Simulation summary

substrate-free film of 5 cation planes cleaved parallel to (111) from a rhombohedral HfO<sub>2</sub> crystal (R3), indexed on a 5.1 × 5.1 × 5.1 Å cell, in-plane lattice relaxed, with areas as cut, bare, faces named by its polarization as cut | r²SCAN+rVV10 (remark: not checked against measurements; the film left that phase as it relaxed, and what it became depends on the search) | average Bader charge per cation in cation layer 1 from the P+ surface 2.63 e | average Bader charge per cation in cation layer 2 from the P+ surface 2.66 e | average Bader charge per cation in cation layer 3 from the P+ surface 2.66 e | average Bader charge per cation in cation layer 4 from the P+ surface 2.66 e | average Bader charge per cation in cation layer 5 from the P+ surface 2.64 e
a free-standing (112) film of 8 cation layers cut from tetragonal (P42/nmc) ZrO2, indexed on a 3.6 × 3.6 × 5.2 Å cell, at -1.5% biaxial strain, bare | r²SCAN+rVV10 (remark: not checked against measurements) | average Bader charge on the cations of cation plane 1, counting inwards from the surface (mean of the two sides) 2.61 e | average Bader charge on the cations of cation plane 2, counting inwards from the surface (mean of the two sides) 2.65 e | average Bader charge on the cations of cation plane 3, counting inwards from the surface (mean of the two sides) 2.69 e | average Bader charge on the cations of cation plane 4, counting inwards from the surface (mean of the two sides) 2.68 e